Computed values

According to hybrid DFT (HSE06), AgInTe2 (Pna21) has a calculated band gap of 1.07 eV. In experiments on AgInTe2 (chalcopyrite, I-42d), the band gap is 0.95 eV (thermal gap at 0 K).